Simulation summary

With r2SCAN, we obtain for orthorhombic germania (space group Ama2) a one-dimensional r.m.s. amplitude of vibration of germanium atoms at 0 K of 0.039 Å and a one-dimensional r.m.s. amplitude of vibration of oxygen atoms at 0 K of 0.064 Å.
With r2SCAN + spin-orbit coupling, we obtain for tetragonal Sr₃Mn₂O₆ (space group I4/mmm) a Mn orbital moment for magnetization along [1 1̄ 0] of -0.002 μ_B.
Calculations on triclinic AuTeBr₇ (space group P1̄) with r2SCAN+rVV10 yield an electric field gradient Vzz at Au of 4.31 ×10²¹ V/m², an asymmetry parameter of the electric field gradient at Au of 0.67, a magnitude of the Au quadrupole coupling constant of 57.0 MHz and a highest nuclear quadrupole resonance frequency of gold of 30.6 MHz.
With r2SCAN+rVV10, we obtain for triclinic C₁₃H₁₆AuCl₃N₂ (space group P1̄) an electric field gradient Vzz at Au of -61.9 ×10²¹ V/m², an asymmetry parameter of the electric field gradient at Au of 0.03, a magnitude of the Au quadrupole coupling constant of 819 MHz and a highest nuclear quadrupole resonance frequency of gold of 410 MHz.
Calculations on La2NiPt (space group Amm2) with r2SCAN yield an electric field gradient Vzz at Pt of 19.0 ×10²¹ V/m² and an asymmetry parameter of the electric field gradient at Pt of 0.48.
When CuFe2O4 (tetragonal, I41/amd) is measured, the formation enthalpy is -969 kJ/mol, or -1.435 eV/atom (298 K). With r2SCAN+U, we obtain for inverse spinel copper(II) ferrite (space group Imma) a heat of formation of -1.4 eV atom⁻¹.
With r2SCAN, we obtain for rhombohedral LiCa₂Rh₃ (space group R3̄m) a visible light transmittance of a 10 nm film of 20 %.
With r2SCAN, we obtain for the Mössbauer hyperfine parameters of 197Au in tetragonal RbAu₄In₂ (space group I4/mcm) an Au quadrupole splitting of -2.42 mm/s, an electric field gradient Vzz at Au of -20.0 ×10²¹ V/m² and an asymmetry parameter of the electric field gradient at Au of 0.95.